1. Sc3In2N5 in C2/m: PBE average nearest-neighbor distance at the 6-coordinate In site 2.335 Å